r²SCAN run on amorphous InGaZnO4 with a low mass density of 5.24 g cm⁻³, O atom (bonded to 1 In, 1 Ga and 1 Zn; 2.90 Å from the defect) at interstitial H (charge +1; as a hydroxyl; nearest metals Zn at 2.6 Å, In at 2.6 Å, In at 2.7 Å, Zn at 2.9 Å and Zn at 3.1 Å) (remark: such values missed their lab check; a learned potential made the glass) finished: quadrupole coupling C_Q of ¹⁷O = 5.27 MHz, field-gradient asymmetry η = 0.22